Simulation summary

Compound  Symmetry  Case  Method  Remark  Average DOS within approximately ±0.2 eV of the Fermi level [states/eV per atom]
CuInSn  -  (101)-oriented film, film thickness ~11 Å, {111}-oriented with respect to the parent cubic axes, Pd in place of the outermost In  HSE  doubtful  0.326
Ag₄Al₃Cu(110)  P2/m, #10  12.3 Å thin film  r²SCAN  -  0.285
CuLa₃(100)  Pnma, #62  10.5 Å thin film  WC  -  1.368
SrYGa4  I-4m2  -  mBEEF  -  0.555